DFT results

Calculations on the ligand transfer F* + In(CH3)3 → CH3* + InF(CH3)2, which hands CH3 to a top Si atom (originally bonded to 3 O and 1 F) on crystalline SiO$_2$ in the α-cristobalite form, (101) face, with 4.9 F atoms/nm² (1.63 nm² surface cell) with rev-vdW-DF2//r²SCAN+rVV10 (remark: r2SCAN+rVV10 missed its lab check on barriers) yield an activation energy from the adsorbed state of 0.85 eV, an energy of the transition state relative to the isolated reactants of 0.49 eV, a reverse activation energy from the adsorbed products of 1.14 eV and an overall activation barrier including product desorption (maximum energy increase from any state to a subsequent one) of 0.85 eV.

With rev-vdW-DF2//r²SCAN+rVV10, we obtain for the reaction H* + H* → H2(g) (recombinative desorption) at neighbouring atoms of two dimers in one row (Si-H and Si-H) on otherwise unpassivated Si(001)-(2×1) (2.36 nm² surface cell) (remark: r2SCAN+rVV10 missed its lab check on barriers; a bare dimer is flat rather than buckled in some state; the reference surface relaxed to a lower form) an E$_{act}$ of 2.01 eV and a reverse activation energy from the adsorbed products of 0.06 eV.